TlMoHBr6 (C2) was studied in HSE06, where its calculated energy gap equals 1.12 eV. Within HSE06, LiAgPdF6 (P-31c) is found to have a calculated energy gap of 2.17 eV. monoclinic PbNbP₂O₈ (C2/m) was studied in HSE06, where its calculated energy gap equals 2.27 eV. trigonal Cu₂Ni₂Sr₃Sb₄ (P3̄m1) was studied in HSE06, where its calculated energy gap equals 0.00 eV. monoclinic Tm₂HoRb₃S₆ (C2/m) was studied in r2SCAN+rVV10 (remark: 4f levels left out), where its calculated energy gap equals 2.63 eV. rhombohedral SnCr₂CdO₆ (R3) was studied in HSE06, where its calculated energy gap equals 3.60 eV. Within r2SCAN+rVV10, Y2AgTe (Cmcm) is found to have a calculated energy gap of 0.00 eV. Within r2SCAN+rVV10, Ba3HoInS6 (R-3c) (remark: 4f levels left out) is found to have a calculated energy gap of 2.93 eV.